Task: estimate the HSE06 result for trirutile cobalt tantalate.
Answer: largest site-resolved magnetic moment 2.64 μ_B, saturation magnetization 0.00 T and E(lowest non-FM order) − E(FM) -2 meV per magnetic atom